crystal & symmetry & case & functional & result \\
\hline
C14H14I6Sn & Cc & at 3 GPa & B3PW91 & calculated minimum direct band gap 1.493 eV \\
monoclinic ordered AgAlS$_{0.5}$Te$_{1.5}$ & Pc & P1 order with 42% unlike pairs & r²SCAN & average electron effective mass 0.18 m₀ \\
orthorhombic TaNiB & Cmcm & at 4 GPa & r²SCAN & density of electronic states g(E) within roughly 0.2 eV on either side of the Fermi level 0.320 states/eV per atom \\
trigonal In$_{5}$AlN$_{3}$As$_{3}$ & P3m1 & - & MVS & density of electronic states g(E) within roughly 0.4 eV on either side of the Fermi level 0.118 states/eV per atom \\